{"formula": "H-covered Ge(111) with one adatom bound to each topmost Ge", "case": "etch step Cl2(g) → Cl (on a further Ge) + Cl (on the site's neighbour Ge), with the surface's Ge-Ge and Ge-Ge parted, and Ge-H formed (the first reaction of Cl2 near the Ge-Ge back bond of (*Ge)3GeH), in-plane cell area of 1.25 nm²", "xc": "r2SCAN+rVV10", "remark": "so low a frequency is only rough", "lower limit of the transition-state imaginary vibrational frequency [cm^-1]": 101}
{"formula": "wurtzite-phase ZnO (101̄0) surface without adsorbates", "case": "etch step NF3(g) → F (on 1 Zn) + F (on 2 Zn) + NF (on 1 O), with the surface's Zn-O formed, and Zn-O parted (NF3 breaking its N-F bond), in-plane cell area of 1.34 nm²", "xc": "r2SCAN+rVV10", "remark": "so low a frequency is only rough", "lower limit of the transition-state imaginary vibrational frequency [cm^-1]": 111}
{"formula": "2×1-reconstructed Si(100) surface with each dimer atom capped by a single hydrogen atom", "case": "reaction Si-H* + B(OiPr)3 → Si-B(OiPr)2* + iPrOH (ligand exchange on a hydrogen-ended surface), simulation cell of area 1.18 nm²", "xc": "r2SCAN+rVV10", "remark": "so low a frequency is only rough", "lower limit of the transition-state imaginary vibrational frequency [cm^-1]": 152}
{"formula": "OH-terminated amorphous SiO₂ (4.1 OH nm⁻²)", "case": "reaction O-H* + O-PO(OMe)2* → (O)2PO(OMe)* + MeOH (later ligand exchange; following O-H* + PO(OMe)3 → O-PO(OMe)2* + MeOH; the grafted P is bonded to one O of the surface), simulation cell of area 1.45 nm²", "xc": "r2SCAN+rVV10", "remark": "one patch of a glass that a learned potential made", "lower limit of the transition-state imaginary vibrational frequency [cm^-1]": 808}
{"formula": "GaP(001) in its 2×4 mixed-dimer structure, otherwise bare", "case": "reaction AsH2C(CH3)3(g) + Cl* → AsHC(CH3)3* + HCl(g) (exchange with a surface group; the molecule's H atom bonds to the surface group's Cl atom, and the rest of the molecule stays on the surface) at a surface Ga atom, a neighbouring P is H-terminated, 2.36 nm² supercell", "xc": "r2SCAN+rVV10", "remark": "so low a frequency is only rough", "lower limit of the transition-state imaginary vibrational frequency [cm^-1]": 183}